Computed values

Crystal; Symmetry; System; Method; Remark; Result
InSn3; I4/mmm; -; PET-MAD-S 1.6 (machine-learned potential); doubtful: it relaxed to a cell whose proportions differ from the given one's by over 8%; mean atomic volume 26.7 Å³ per atom
VIrGa; P-62m; -; PBEsol; without LO-TO splitting; highest phonon wavenumber at q = 0 (without LO–TO splitting) 299 cm⁻¹
In6GaN2As5; R3m; neutral Ga interstitial (Ga(i)), 42-atom cell; HSE06; -; average DOS within approximately ±0.4 eV of the Fermi level 0.077 states/eV per atom
Mg3S2Se; Cc; (010) surface, 18.3 Å film; HISS; -; computed direct band gap 4.480 eV
Ga3NP2; Imm2; (010) surface, 21.9 Å film; r2SCAN+rVV10; -; valence band maximum below the vacuum level 5.50 eV
GdNi2O4; I4_1/a; substitutional Fe impurity at the Ni site (Fe(Ni)), 1 in 8; HSE06; -; "net spin magnetic moment per cell 34 μ_B; largest atomic spin magnetic moment 6.943 μ_B"
Hf3ZrC4; P4/mmm; substitutional Nb impurity at the Hf site (Nb(Hf)) (site 1 of 2), 1 in 12; OFR2; doubtful: it includes the strain energy of another functional's geometry; substitution energy 0.67 eV
VRu2Si; P42/mmc; -; r2SCAN; -; magnetization M 0.23 Bohr magnetons per atom
In2B2PAs3(010) slab; Cm; 9.3 Å film; SCAN+rVV10; -; CBM depth below vacuum 4.02 eV
AuAsTe; C2/m; -; PET-OMAD-S (machine-learned potential); -; lowest zone-center optical phonon frequency (negative if imaginary) 41.66 cm⁻¹
K2HfTaO6; Fm-3m; neutral Hf vacancy, 40-atom cell, from the pure elements; r2SCAN+D3(BJ)-ATM; -; formation energy 19.81 eV
Ag3Al(11-20) slab; P-6m2; 5.8 Å film; AM05; doubtful: it includes the strain energy of another functional's geometry; surface energy σ 1.28 J/m2
HgS(100) slab; P4_2/mnm; 14.3 Å film; r2SCAN; -; surface energy σ 0.13 J/m2
Li4Si2Se3S3; P1; -; PBEsol; -; bulk modulus K 35 GPa
Sc4Ir7Ge6; Im-3m; Zn substituting for Ge, 1 in 12; vdW-DF-cx; -; average DOS within approximately ±0.4 eV of the Fermi level 0.437 states/eV per atom
V3N5; Cmcm; -; PBEsol; -; average DOS within approximately ±0.4 eV of the Fermi level 0.126 states/eV per atom
HfIr6Si4; P-6m2; neutral Hf on the Ir site (Hf(Ir)) (12-fold site), 33-atom cell, from the pure elements; PBEsol; -; formation energy 1.71 eV
MgLaNi2As2; P-3m1; (10-10) surface, 10.7 Å film; WC; doubtful: it includes the strain energy of another functional's geometry; surface energy σ 1.49 J/m2
CaBi2O4; R-3m; atomically thin sheet, 2 layers; LDA; -; effective mass of electrons 1.60 m_e
ZrNi5Al4; P4/mmm; neutral Ni vacancy defect (Vac(Ni)) (site 2 of 3), 40-atom cell, from the pure elements; PBEsol; -; formation energy 1.66 eV
Cu2CdI4; Fmm2; -; HSE06; -; mean atomic volume 34.4 Å³ per atom
In2AlSb3; Pmmn; neutral Al interstitial, 24-atom cell; PBEsol; -; average DOS within approximately ±0.4 eV of the Fermi level 0.376 states/eV per atom
YScFe2CGe2(010) slab; Cm; 3.9 Å film; PBEsol; -; work function φ 4.17 eV
Rb2KNb3O9; P3m1; -; HSE06; -; ΔH_mix relative to KNbO3 (R3m) and RbNbO3 (R3m) 2.375 meV/atom